Calculated properties

We ran r2SCAN+rVV10 on Bi2 O3 [Pmn2_1] and found that its enthalpy of formation is -1.28 eV/atom. Experimentally, Bi2 O3 (P21/c) has a formation enthalpy of -1.2 eV/atom (298 K).
We ran r2SCAN+rVV10 on Tl2IBr [P4/mmm] and found that its enthalpy of formation is -0.83 eV/atom.
We ran r²SCAN on Ir1 O4 Rh1 [Cmmm] and found that its enthalpy of formation is -0.98 eV/atom.
We ran r²SCAN on Zr5HgSb3 [P63/mcm] and found that its enthalpy of formation is -0.75 eV/atom.
We ran HSEsol on KAg2NbS4 [Ama2] and found that its enthalpy of formation is -0.83 eV/atom.
We ran PBE on Ca4 Pt1 Sb2 [P4/mmm] and found that its enthalpy of formation is -0.90 eV/atom.
We ran r2SCAN+D4 on Cl4 I3 Sb1 Ti1 [R-3] and found that its enthalpy of formation is -1.20 eV/atom.
We ran r²SCAN on B1 Ba1 Co2 Zn2 [P4/mmm] and found that its enthalpy of formation is -0.03 eV/atom.
When Fe1 Na1 O2 [P4_12_12] is calculated with r²SCAN, the enthalpy of formation is -1.79 eV/atom. Experiment gives Fe1 Na1 O2 (orthorhombic, Pna21) a formation enthalpy of -698.3 kJ/mol (298 K).
We ran PBE on Cs4 I2 Pt1 [Cmmm] and found that its enthalpy of formation is -0.90 eV/atom.
We ran r2SCAN+rVV10 on LiCuRuF6 [C2] and found that its enthalpy of formation is -2.17 eV/atom.
When Au2 Cr1 O4 [I4_1/a] is calculated with PBE, the enthalpy of formation is -0.90 eV/atom.
When EuIrSi2 [Cmcm] is calculated with r²SCAN, the enthalpy of formation is -0.86 eV/atom.
When LiTlO [P4/nmm] is calculated with rev-vdW-DF2, the enthalpy of formation is -1.26 eV/atom.
We ran r2SCAN+U on Rb2FeO3 [P21/m] and found that its enthalpy of formation is -1.53 eV/atom.
We ran r²SCAN on LuCuSe2 [I-42d] and found that its enthalpy of formation is -1.16 eV/atom.